We ran DFT (r2SCAN) on substitutional lanthanum on the calcium site (site 2 of 3) in ordered Sr0.375Ca0.625 (space group No. 65) (1 of 20 replaced) and found that its lattice parameter a is 11.54 Å, its b-axis lattice constant is 11.57 Å, its lattice parameter c is 5.718 Å, its doped-site bond distance d_avg, averaged over the 12 nearest neighbours is 4.057 Å and its relative variation of the volume per atom is -0.347 %.
We ran vdW-DF-cx on a neutral missing molybdenum atom in NbMoNi2Al4 (space group No. 115) (supercell of 32 atoms) and found that its electronic density of states near the Fermi level (within about 0.4 eV) is 0.826 states/eV per atom.
When substitutional platinum on the titanium site (site 1 of 2) in Ti2Si2MoC5 (space group No. 156) (1 of 8 replaced) is calculated with WC, the electronic density of states near the Fermi level (within about 0.4 eV) is 0.276 states/eV per atom.
We ran DFT (r2SCAN) on Ca3Cu2Al7 (space group No. 12) and found that its electronic density of states near the Fermi level (within about 0.4 eV) is 0.352 states/eV per atom.
We ran hybrid DFT (HSE06) on substitutional indium on the scandium site in Y4ScS4 (space group No. 87) (1 of 4 replaced) and found that its electronic density of states near the Fermi level (within about 0.4 eV) is 0.426 states/eV per atom.
When BaScP (space group No. 129) is calculated with OFR2, the electronic density of states near the Fermi level (within about 0.4 eV) is 0.951 states/eV per atom.
We ran EAM (force field) on MgAgCu2 (space group No. 139) and found that its lowest q = 0 optical phonon frequency ν_opt (minus sign if imaginary) is 122.2 cm-1.
When SrMo15 (space group No. 166) (small pair separation) is calculated with DFT-PBEsol, the electronic density of states near the Fermi level (within about 0.4 eV) is 0.638 states/eV per atom.
We ran DFT-PBEsol on a neutral S-on-In antisite (next to 1 Ga and 3 Se) in a sheet of In3GaSe3S (32-atom cell) and found that its total spin moment m_s of the cell is 1 μB and its largest atomic spin magnetic moment is 0.349 μB.
When the neutral oxygen interstitial in LaZn5Ga7 (space group No. 5) (supercell of 26 atoms) is calculated with r2SCAN+rVV10, the electronic density of states near the Fermi level (within about 0.4 eV) is 0.336 states/eV per atom.
When substitutional antimony on the phosphorus site in cristobalite-type PNO (space group No. 24) (1 of 12 replaced) is calculated with MACE-MPA-0+D3(BJ) (machine-learned potential), the substitution energy E_sub is 3.6 eV.
When a neutral Sn-on-Te antisite (site 1 of 3) in Sn4GeTe5 (space group C2/m) (30-atom cell) is calculated with rSCAN, the computed occupied-unoccupied gap is 0.000 eV.
When the (010) surface of CsHg2InSe4 (space group I222) (12.6 Å film) is calculated with PET-MAD-S 1.6+D3(BJ) (machine-learned potential), the surface energy γ is 0.2 J/m².
We ran hybrid DFT (HSE06) on substitutional tungsten on the vanadium site in tricalcium divanadate (Ca3V2O8) (space group No. 12) (1 of 8 replaced) (remark: doubtful: the cell isn't fully relaxed) and found that its substitution energy E_sub is 2.3 eV.
We ran DFT (LDA) on ordered GeSe0.25Te0.75 (space group No. 8) and found that its computed widest band gap in the vicinity of the Fermi level is 0.483 eV and its computed occupied-unoccupied gap is 0.483 eV.
When the (10-11) surface of NaMnCl3 (space group R-3) (10.8 Å film) is calculated with HSE03 (remark: doubtful: the result may have an error that comes from the set-up or the analysis), the largest atomic spin magnetic moment is 4.606 μB.
We ran r2SCAN+D3(BJ)-ATM on a neutral tellurium antisite on the scandium site in Sc2SbTe (space group No. 166) (vs. pure elements, 28 atoms/cell) and found that its defect formation energy is 3.4 eV.
When Te substituting for S (site 4 of 7) in Mg2Zn6S7Se (space group P3m1) (1 in 21) is calculated with hybrid DFT (HSE06), the substitution energy E_sub is 1.0 eV.
We ran PBEsol+DMFT on Co3Cu3Sn2 (space group No. 47) and found that its long-time d-shell moment in the paramagnet (maximum over sites) is 0.792 μB, its instantaneous d-shell moment (maximum over sites) is 1.518 μB and its m*/m_band is 2.132.
When an atomically thin sheet of ScHfTe4 (space group No. 10) (3L) is calculated with rVV10, the work function φ is 5.6 eV.
When the (10-10) surface of Ca2RuGa3 (space group P63/mmc) (4.7 Å film) is calculated with MS-B86bl, the work function φ is 2.4 eV.
We ran PBEsol+DMFT on the (10-10) RhNi2Te6 surface (space group No. 162) (film thickness 5.8 Å) and found that its long-time d-shell moment in the paramagnet (maximum over sites) is 0.133 μB, its instantaneous d-shell moment (maximum over sites) is 1.149 μB and its m*/m_band is 1.196.
When the (100) surface of Al3B2As5 (space group I-4m2) (7.4 Å film) is calculated with DFT-PBEsol (remark: doubtful: the gap is so narrow that the bands may be crossed or inverted), the computed lowest direct band-gap energy E_dir is 0.544 eV.
When a neutral missing niobium atom (4-fold site) in MgTiNb2O8 (space group No. 5) (vs. pure elements, 24 atoms/cell) is calculated with DFT-PBEsol, the defect formation energy is 15.7 eV.
We ran WC on WSn3S4Se4 (space group No. 8) and found that its electronic density of states near the Fermi level (within about 0.4 eV) is 0.386 states/eV per atom.
We ran HISS on a neutral calcium antisite on the ruthenium site in CaRu2O6 (space group No. 162) (supercell of 27 atoms) (remark: doubtful: the cells may be in different spin or electronic states, so their differences needn't come from the stated change) and found that its computed widest band gap in the vicinity of the Fermi level is 1.751 eV and its computed occupied-unoccupied gap is 1.751 eV.
We ran DFT (r2SCAN) on Cs substituting for K in KAuBr6 (space group P-1) (1 in 4) and found that its lattice parameter a is 5.277 Å, its b-axis lattice constant is 7.296 Å, its lattice parameter c is 7.831 Å, its doped-site bond distance d_avg, averaged over the 10 nearest neighbours is 3.753 Å and its relative variation of the volume per atom is 2.302 %.
When Ta2AuAl (space group I4/mmm) is calculated with hybrid DFT (HSE06), the computed energy band gap is 0.0 eV.
When IrAlO4 (space group Cmmm) is calculated with hybrid DFT (HSE06), the electronic density of states near the Fermi level (within about 0.2 eV) is 0.278 states/eV per atom.
When substitutional aluminum on the gallium site (site 2 of 3) in Y2IrPd3Ga4 (space group No. 115) (1 of 12 replaced) is calculated with r2SCAN+SOC (remark: doubtful: it includes the strain energy of another functional's geometry), the substitution energy E_sub is -0.2 eV.
We ran DFT (r2SCAN) on a thin (001)-oriented layer of Sc2N (thickness ≈ 7 Å, Ti substituted for the outermost Sc) and found that its electronic density of states near the Fermi level (within about 0.2 eV) is 0.514 states/eV per atom, its DOS spin polarization near E_F is 13.35 % and its largest atomic spin magnetic moment is 1.212 μB.
When the (11-20) surface of TlCdCrCl6 (space group P312) (13.0 Å film) is calculated with hybrid DFT (HSE06), the CBM depth below vacuum is 5.0 eV.